Q: What does r2SCAN give for V4NbSi4 [I4/m, tetragonal]?
A: The energy of formation is -0.1 eV per atom.

Q: What does PBEsol give for Ca2AlTaO6 [Fm-3m, cubic]?
A: The energy of formation is -3.1 eV per atom.

Task: estimate the PET-MAD-S 1.6 (machine-learned potential) result for Mg2LiInSe4 [Cm, monoclinic].
Answer: energy of formation -1.2 eV per atom

Task: estimate the rev-vdW-DF2 result for SnPt2Se6 [R-3, rhombohedral].
Answer: energy of formation -0.4 eV per atom

Task: estimate the rev-vdW-DF2 result for Zr5Te [C2/m, monoclinic] (remark: doubtful: it includes the strain energy of another functional's geometry).
Answer: energy of formation -0.2 eV per atom

Task: estimate the r2SCAN result for Cd2PAt [I-42d, tetragonal].
Answer: energy of formation -0.4 eV per atom

Task: estimate the HSE06 result for FrBaF3 [R3c, rhombohedral].
Answer: energy of formation -3.4 eV per atom

Task: estimate the PET-OMAD-S (machine-learned potential) result for Si3As4 [P-43m].
Answer: energy of formation 0.0 eV per atom

Q: What does PET-OMAD-S (machine-learned potential) give for Ti2CuPdGa2 [P-6m2, hexagonal]?
A: The energy of formation is -0.5 eV per atom.

Task: estimate the r2SCAN result for SrPtSeO6 [P312, trigonal].
Answer: energy of formation -1.4 eV per atom

Q: What does HSE06 give for Au4O3 [I4_1/amd, tetragonal]?
A: The energy of formation is 0.3 eV per atom.

Task: estimate the optB88-vdW result for W2AlNi [Pmm2, orthorhombic].
Answer: energy of formation 0.1 eV per atom